Computed values

With LAK on r²SCAN geometries, we obtain for a Zn atom (bonded to 4 O; to 5 O without the defect; 2.59 Å from the defect) at an O vacancy holding one H (charge -1; as H on metal; the missing O was bonded to 2 In, 1 Ga and 1 Zn; nearest metals Ga at 1.7 Å, Zn at 2.6 Å, In at 2.6 Å, In at 3.0 Å and Zn at 3.4 Å) in underdense amorphous InGaZnO4 of density 4.75 g/cm³ (remark: such values missed their lab check; a learned potential made the glass; it may ionize in a larger cell; metals trap two of the electrons, and in HSE06 such forms are almost never as stable as charge +1; includes a lasting rearrangement of the glass; the sign means little, as η is near 1) a ⁶⁷Zn quadrupole coupling C_Q (eQV_zz/h) of -40.8 MHz.
Calculations on a pair of neutral Rb and Ru atoms in vacuum (lowest electronic state found, classical scattering by the repulsive part of the potential, Rb striking Ru at rest, by laboratory energy) with scalar-relativistic r²SCAN (remark: not checked against measurements) yield a stopping cross section due to elastic nuclear collisions at 185 eV of 428 eV Å², a stopping cross section due to elastic nuclear collisions at 554 eV of 830 eV Å², a stopping cross section due to elastic nuclear collisions at 1846 eV of 1540 eV Å² and a stopping cross section due to elastic nuclear collisions at 5537 eV of 2400 eV Å².
With B2GP-PLYP-D3(BJ)//ωB97X-D3(BJ), we obtain for gaseous SnH2(PMe3) (name: dihydrido(trimethylphosphine)tin) (remark: not checked against measurements) a first vertical ionization energy of 7.38 eV, an adiabatic IP of 6.76 eV, an EA (adiabatic, anion made up of loosely associated fragments) of 0.13 eV and a vertical detachment energy of the anion (weakly bound fragments) of 1.35 eV.
Calculations on CCHCO* dissociation into CHC* and CO* on Mo(110) with non-spin-polarized r²SCAN+rVV10//rev-vdW-DF2 in VASP (remark: the same calculation in rev-vdW-DF2 missed its lab check; these minima needn't be the lowest) yield a forward activation energy from the local minimum immediately preceding the transition state of 0.753 eV and a transition-state energy relative to the local minimum just after it on the reaction path of 1.050 eV.
With LAK on r²SCAN geometries, we obtain for an In atom (bonded to 6 O at 2.08 to 2.41 Å) in amorphous In-Zn-O with In:Zn = 1:3 (defect-free, quenched sample 4) (remark: such values missed their lab check, which had only other elements; a learned potential made the glass) a ¹¹⁵In NMR quadrupolar coupling parameter C_Q of 112 MHz.
With r²SCAN+rVV10, we obtain for AlCl3 on alpha-cristobalite SiO2(101) bearing 4.9 surface NH2 groups per nm² (coverage 0.61 per nm², intact) (remark: the surface is metastable, as it has a lower form) a deformation energy of the surface of 0.47 eV, a molecular deformation energy on adsorption of 0.52 eV, an interaction energy of the strained adsorbate and surface in the distortion/interaction analysis of -3.32 eV, a nonlocal dispersion contribution to the adsorption energy of -0.27 eV, an adsorption-induced change in zero-point energy of 0.03 eV and a highest harmonic wavenumber of the adsorbate of 540 cm⁻¹.
Calculations on host-network oxygen near the interface of a-InGaZnO4 covered by a-SiO2 (model 2) (3.2 Å into the amorphous InGaZnO4 from interface 1, total charge +1, reaction: O-H → H on another O, sought towards the channel's middle) with HSE06 hybrid DFT (remark: one path at one site in one model; not checked against measurements) yield an energy barrier from the initial state to the transition state of 0.39 eV, a reverse barrier of 1.08 eV and a reaction energy of -0.69 eV.
Calculations on F on O's site in alpha-Al2O3 [R-3c] (in its lowest form at each charge) with DD-r²SCAN (remark: not checked against measurements) yield a relaxation volume at charge -1, Fermi level at the top of the valence band of 7.2 Å^3, a relaxation volume ΔV_rel of the -1 charge state, Fermi energy at the conduction band edge of -0.8 Å^3, a strain derivative of the defect formation energy, dE_f/dε, for biaxial tension in the (001) plane, q = -1, EF at the VBM of -339 meV/%, a dE_f/dε for uniaxial stress ∥ [100] (ε > 0 in tension, q = -1, EF = E_VBM, min. over orientations) of -178 meV/% and a strain coefficient of the formation energy (tension positive) for uniaxial loading along [100] with free lateral relaxation, most positive over orientations, charge -1, Fermi level at EV of -65 meV/%.
Calculations on SiH2(NMe2)2 adsorbed on bare Cu(111) (coverage 1.14 per nm², intact) with r²SCAN+rVV10 yield a deformation energy of the surface of 0.12 eV, a molecular deformation energy on adsorption of 1.12 eV, an interaction energy of the strained adsorbate and surface in the distortion/interaction analysis of -2.75 eV and a nonlocal dispersion contribution to the adsorption energy of -0.72 eV.
Calculations on surface-bound Ta(CH3)3Cl2 on silicon-terminated TaSi2(10-12) with r²SCAN+rVV10//rev-vdW-DF2 (remark: the same calculation in rev-vdW-DF2 missed its lab check) yield an adsorption energy ΔE_ads (exothermic negative) of -1.26 eV and an E_form using solid Ta and CH4, HCl and H2 gases as references of -0.48 eV.
Calculations on a Zn atom (bonded to 4 O; 2.50 Å from the defect) at interstitial H (charge -1; as a hydroxyl; nearest metals Zn at 2.5 Å, Ga at 2.5 Å, Zn at 2.5 Å, In at 2.6 Å and In at 2.8 Å) in a-InGaZnO (In:Ga:Zn = 3:1:1) with r2SCAN meta-GGA (remark: such values missed their lab check; a learned potential made the glass; it may ionize in a larger cell; metals trap two of the electrons, and in HSE06 such forms are almost never as stable as charge +1; includes a lasting rearrangement of the glass) yield a ⁶⁷Zn quadrupole coupling C_Q (eQV_zz/h) of -26.9 MHz and a quadrupolar asymmetry of 0.39.
With HSE06-D3//r²SCAN+rVV10, we obtain for SiMe3(NMe2) adsorbed on GaN(0001), with OH on three in four of the top Ga atoms and H2O on the rest (coverage 0.95 per nm², reacted: SiC5H16N (with H from the surface, unbound)) (remark: not checked against measurements; the slab has an unscreened polarization field; the surface is metastable, as it has a lower form; other products may be lower) a reactive adsorption energy relative to the gas-phase molecule (negative = exothermic) of -0.86 eV.
With r²SCAN + T-matrix and Boltzmann transport, we obtain for vanadium at a substitutional site in C [Fd-3m] (neutral, 1 unpaired electron, 1e20 defects/cm³) (remark: this method missed its lab check; leaves out scattering by the defect's spin or reorientation; rough, as its electronic state depends on the k-points) a mean phonon scattering rate at 4 THz due solely to defect-induced IFC changes of 1.4 ns⁻¹, a mean phonon scattering rate at 6 THz due solely to defect-induced IFC changes of 10 ns⁻¹, a mean phonon scattering rate at 8 THz due solely to defect-induced IFC changes of 76 ns⁻¹, a mean phonon scattering rate at 12 THz due solely to defect-induced IFC changes of 210 ns⁻¹, a mean phonon scattering rate at 16 THz due solely to defect-induced IFC changes of 200 ns⁻¹ and a mean phonon scattering rate at 24 THz due solely to defect-induced IFC changes of 120 ns⁻¹.
Calculations on the Σ61 (954)[-111] symmetric tilt grain boundary in fcc Ir with r2SCAN meta-GGA yield a largest interstitial void radius, measured to the nearest nucleus of 2.25 Å.
With HSE06 on r²SCAN geometries, we obtain for a Ga atom (bonded to 4 O; 3.57 Å from the defect) at an O vacancy holding one H (charge -1; as H on metal; the missing O was bonded to 2 Ga and 1 Zn; nearest metals In at 1.8 Å, Zn at 2.1 Å, Ga at 2.7 Å, In at 3.0 Å and Ga at 3.1 Å) in a-InGaZnO (In:Ga:Zn = 1:1:2) (remark: such values missed their lab check; a learned potential made the glass; it may ionize in a larger cell; metals trap two of the electrons, and in HSE06 such forms are almost never as stable as charge +1) a ⁷¹Ga QCC (C_Q) of 21.9 MHz.
With HSE06 (partly with r²SCAN force constants) + T-matrix and Boltzmann transport, we obtain for the point defect W_{i} in diamond cubic Si (neutral) (remark: the same calculation in r2SCAN missed its lab check; from a small supercell, whose images affect the defect strongly) a critical defect density nc for a 10% loss of lattice thermal conductivity (LTC) at 300 K of 1.5e+18 cm^-3 and a critical defect density nc for a 50% loss of lattice thermal conductivity (LTC) at 300 K of 2.6e+19 cm^-3.
With rev-vdW-DF2, we obtain for the conversion of cyclo[C(CH3)(SiCl)CHCHCHCH]* to cyclo[C(CH3)(Si)CHCHCHCH]* + Cl* over PtSi(011) (Si-terminated, axes chosen so that b < a < c) (remark: this method missed its lab check; the surface itself rearranges) a barrier height from the adsorbed reactant to the transition state of 0.27 eV.
Calculations on tetragonal (P4mm) PbTiO3(001) sandwiched between SrO-terminated SrRuO3(001) electrodes under short-circuit conditions (25 cation planes thick, ending in TiO2, cubic perovskite SrRuO3 strained to fit the film, abrupt single-domain model) with RPBE on r²SCAN+rVV10 geometries (remark: not checked against measurements; sensitive to spin; carriers spilled into the film in r2SCAN+rVV10, so barriers and fields reflect a pinned band edge, not the interface) yield a normal component of the electric field within the film (negative if directed against the polarisation) of -3.6 MV/cm.
Calculations on the gas-phase dissociative electron attachment e⁻ + PHBr → PBr + H⁻ with PBE0-D3(BJ)//ωB97X-D3(BJ) (remark: not checked against measurements) yield a thermodynamic threshold energy at 0 K of 2.39 eV.
With ωB97X-D3(BJ), we obtain for gaseous HfCpH3⁺ (doublet, rearranged, cation of: (cyclopentadienyl)trihydridohafnium) a net Hirshfeld charge on the Hf atom of 0.80 e and a Hirshfeld spin on Hf of 0.73.
With HSE06 on r²SCAN geometries, we obtain for an O atom (bonded to 3 In; 3.15 Å from the defect) at an O vacancy (charge 0; the missing O was bonded to 4 In; nearest metals In at 2.1 Å, In at 2.2 Å, In at 2.6 Å, In at 2.7 Å and Zn at 3.3 Å) in amorphous In-Zn-O with In:Zn = 5:1 (remark: such values missed their lab check; a learned potential made the glass; the structure isn't a minimum in HSE06) an oxygen-17 quadrupolar coupling C_Q of 6.57 MHz.
Calculations on a single In interstitial in a-C:H with 36% H content (charge +1, mean over cells) with PBEsol on r²SCAN geometries (remark: not checked against measurements; the glass is a bond-switching model) yield a barrier to diffuse 10 Å from its lowest-energy site of 1.48 eV.
With HSE06 hybrid DFT, we obtain for Mg on Ta's site in ferroelectric LiTaO3 [R3c] (with the pure elements as reservoirs) (remark: a hybrid suits this metal reservoir poorly; not checked against measurements) a midgap formation energy of 5.05 eV, an energetically most favorable charge state, Fermi level halfway between VBM and CBM of -3 e and an E_f(q = -3, EF = E_VBM) of 13.28 eV.
Calculations on oxygen vacancy in 3:1:2 amorphous In-Ga-Zn oxide (In:Ga:Zn cation ratio) (mean over samples, Fermi level at the conduction band minimum, against ½O2) with HISS (remark: a learned potential made the glass; not checked against measurements) yield a ΔEf(min) + ΔEm(long-range) for charge state +2 of 4.03 eV.